DFT results

| Crystal | Space group | Case | Theory | Remark | on-site force constant of Co along the softest direction [eV/Å²] | Co self-force constant in the principal direction of intermediate stiffness [eV/Å²] | Maximum principal value of the onsite force-constant tensor Φii of the cobalt atom [eV/Å²] |
|---|---|---|---|---|---|---|---|
| zinc-blende GeSi | F-43m | Co on Ge's site, ordered model, neutral, 1 unpaired electron | r2SCAN meta-GGA | rough, as its electronic state depends on the k-points | 12.6 | 12.6 | 15.2 |